DFT results

HSE06+D3(BJ) gives black P a lowest q = 0 optical phonon frequency ν_opt (minus sign if imaginary) of 70.96 cm^-1.
HISS gives CrZnAl2 in I-4m2, no. 119 (constrained to the WZnAl2 lattice) a lowest q = 0 optical phonon frequency ν_opt (minus sign if imaginary) of 168.7 cm^-1.
PET-OMat-S (machine-learned potential) predicts that ScGaAl2N4 in Cmmm has a lowest q = 0 optical phonon frequency ν_opt (minus sign if imaginary) of 163.7 cm^-1.
r²SCAN+D3(BJ)-ATM gives TlNbO4 in Pnc2, no. 30 a lowest q = 0 optical phonon frequency ν_opt (minus sign if imaginary) of 89.00 cm^-1, an average electronic part of the relative permittivity of 5.756 and a n_avg (long-wavelength limit, mean over directions) of 2.399.